Formula; Symmetry; Case; Theory; Remark; Result
W2MoS5Te; P3m1; -; PBEsol+DMFT; -; "largest screened d-shell local moment in the paramagnetic phase 0.060 μ_B; maximum equal-time d-shell moment 1.732 μ_B"
Hg2MnPN4; Fmm2; -; PBEsol+DMFT; -; "largest screened d-shell local moment in the paramagnetic phase 3.902 μ_B; maximum equal-time d-shell moment 4.012 μ_B"
Mn-Fe-Ni compound Mn5Fe2Ni7; P4/mmm; under biaxial strain of +1.2% in the (001) plane; PBEsol+DMFT; -; "largest screened d-shell local moment in the paramagnetic phase 3.576 μ_B; maximum equal-time d-shell moment 3.721 μ_B"
BaSrRh2O6; P3m1; +1.2% biaxial strain in the (0001) plane; PBEsol+DMFT; -; "largest screened d-shell local moment in the paramagnetic phase 0.307 μ_B; maximum equal-time d-shell moment 1.383 μ_B; mass enhancement m*/m 1.214"
Zr2Fe3Ni; R-3m; -; PBEsol+DMFT; not the ground state; "largest screened d-shell local moment in the paramagnetic phase 0.967 μ_B; maximum equal-time d-shell moment 2.053 μ_B; mass enhancement m*/m 2.252"
Hf-Pd-In compound HfPd2In; P4/mmm; under biaxial strain of -0.8% in the (001) plane; PBEsol+DMFT; -; "largest screened d-shell local moment in the paramagnetic phase 0.016 μ_B; maximum equal-time d-shell moment 0.777 μ_B; mass enhancement m*/m 1.011"
tungsten palladium selenide (WPd2Se6); C2/m; -; PBEsol+DMFT; -; "largest screened d-shell local moment in the paramagnetic phase 0.059 μ_B; maximum equal-time d-shell moment 0.946 μ_B; mass enhancement m*/m 1.030"
Fe-Rh-Al compound FeRh3Al2; P4/mmm; -; PBEsol+DMFT; -; "largest screened d-shell local moment in the paramagnetic phase 2.932 μ_B; maximum equal-time d-shell moment 3.064 μ_B"
Pb4Fe3O8I; P4/mmm; pressure: 3 GPa; PBEsol+DMFT; -; "largest screened d-shell local moment in the paramagnetic phase 4.672 μ_B; maximum equal-time d-shell moment 4.703 μ_B"
iron aluminum silicide (Fe6AlSi); P-6m2; -; PBEsol+DMFT; -; "largest screened d-shell local moment in the paramagnetic phase 1.217 μ_B; maximum equal-time d-shell moment 2.061 μ_B; mass enhancement m*/m 2.945"
molybdenum tin selenide (MoSn3Se8); -; 2D sheet; PBEsol+DMFT; not the ground state; "largest screened d-shell local moment in the paramagnetic phase 1.069 μ_B; maximum equal-time d-shell moment 2.009 μ_B; mass enhancement m*/m 1.798"
Pt-Ni-Al compound PtNi4Al5; P4/m; under biaxial strain of -2% in the (001) plane; PBEsol+DMFT; -; "largest screened d-shell local moment in the paramagnetic phase 0.042 μ_B; maximum equal-time d-shell moment 0.929 μ_B; mass enhancement m*/m 1.130"
Rb3CrO8; I-42m; on the lattice of K3CrO8; PBEsol+DMFT; -; "largest screened d-shell local moment in the paramagnetic phase 1.102 μ_B; maximum equal-time d-shell moment 1.830 μ_B"
Fe5Ge2; Ibam; +2% biaxial strain in the (001) plane; PBEsol+DMFT; -; "largest screened d-shell local moment in the paramagnetic phase 1.990 μ_B; maximum equal-time d-shell moment 2.410 μ_B"
magnesium nickel platinum sulfide (Mg4NiPtS8); C2/m; -1.6% [100] uniaxial strain; PBEsol+DMFT; -; "largest screened d-shell local moment in the paramagnetic phase 0.154 μ_B; maximum equal-time d-shell moment 1.134 μ_B; mass enhancement m*/m 1.096"
Ca-Ni-Ga compound Ca4Ni4Ga; C2/m; -; PBEsol+DMFT; -; "largest screened d-shell local moment in the paramagnetic phase 0.066 μ_B; maximum equal-time d-shell moment 0.938 μ_B; mass enhancement m*/m 1.222"
MgTi2O4; Fd-3m; -1.2% uniaxial strain along [111]; PBEsol+DMFT; -; "largest screened d-shell local moment in the paramagnetic phase 0.420 μ_B; maximum equal-time d-shell moment 1.356 μ_B; mass enhancement m*/m 1.733"
MnNi2Zn; R-3m; -; PBEsol+DMFT; not the ground state; "largest screened d-shell local moment in the paramagnetic phase 3.512 μ_B; maximum equal-time d-shell moment 3.658 μ_B"
Mn-Fe-Co compound Mn4Fe4Co; I4/mmm; -; PBEsol+DMFT; -; "largest screened d-shell local moment in the paramagnetic phase 1.618 μ_B; maximum equal-time d-shell moment 2.514 μ_B"
chromium cobalt tin silicide (Cr4Co8Sn3Si); R-3m; -; PBEsol+DMFT; -; "largest screened d-shell local moment in the paramagnetic phase 3.287 μ_B; maximum equal-time d-shell moment 3.571 μ_B"
Co-Ir-Ni compound Co3IrNi2; P2/m; -; PBEsol+DMFT; -; "largest screened d-shell local moment in the paramagnetic phase 0.890 μ_B; maximum equal-time d-shell moment 1.654 μ_B; mass enhancement m*/m 2.191"
V3NbAl2N2; P3m1; -1.5% biaxial strain in the (11-20) plane; PBEsol+DMFT; -; "largest screened d-shell local moment in the paramagnetic phase 0.320 μ_B; maximum equal-time d-shell moment 1.873 μ_B; mass enhancement m*/m 1.310"
lithium magnesium iron oxide (LiMgFeO3); Imm2; uniaxial [001] strain of +1.5%, laterally clamped; PBEsol+DMFT; -; "largest screened d-shell local moment in the paramagnetic phase 4.706 μ_B; maximum equal-time d-shell moment 4.732 μ_B"
V2Hf2C3; R3m; -; PBEsol+DMFT; -; "largest screened d-shell local moment in the paramagnetic phase 0.335 μ_B; maximum equal-time d-shell moment 1.814 μ_B; mass enhancement m*/m 1.218"
barium nickel oxide (Ba3Ni2O6); I4/mmm; under biaxial strain of -1.6% in the (100) plane; PBEsol+DMFT; -; "largest screened d-shell local moment in the paramagnetic phase 0.907 μ_B; maximum equal-time d-shell moment 1.470 μ_B; mass enhancement m*/m 2.740"
full-Heusler FeCo2Ge; -; under biaxial strain of -2% in the (110) plane; PBEsol+DMFT; -; "largest screened d-shell local moment in the paramagnetic phase 2.528 μ_B; maximum equal-time d-shell moment 2.727 μ_B"
iron indium silicide (Fe2InSi); P4/mmm; -; PBEsol+DMFT; -; "largest screened d-shell local moment in the paramagnetic phase 0.549 μ_B; maximum equal-time d-shell moment 1.745 μ_B; mass enhancement m*/m 1.703"
HfV2Se6; C2/m; on the lattice of HfPt2Se6; PBEsol+DMFT; -; "largest screened d-shell local moment in the paramagnetic phase 1.189 μ_B; maximum equal-time d-shell moment 2.050 μ_B; mass enhancement m*/m 2.150"
ordered Hf0.5Zr0.5Rh2; F-43m; -; PBEsol+DMFT; -; "largest screened d-shell local moment in the paramagnetic phase 0.058 μ_B; maximum equal-time d-shell moment 1.261 μ_B; mass enhancement m*/m 1.089"
lanthanum palladium platinum silicide (La4PdPt3Si4); P1; C2 ordering; PBEsol+DMFT; -; "largest screened d-shell local moment in the paramagnetic phase 0.020 μ_B; maximum equal-time d-shell moment 0.740 μ_B; mass enhancement m*/m 1.001"
BaMg2LaCo; P4/mmm; -; PBEsol+DMFT; -; "largest screened d-shell local moment in the paramagnetic phase 0.102 μ_B; maximum equal-time d-shell moment 1.322 μ_B; mass enhancement m*/m 1.121"
molybdenum vanadium carbide (Mo2V2C3); R3m; -; PBEsol+DMFT; -; "largest screened d-shell local moment in the paramagnetic phase 0.208 μ_B; maximum equal-time d-shell moment 1.761 μ_B; mass enhancement m*/m 1.181"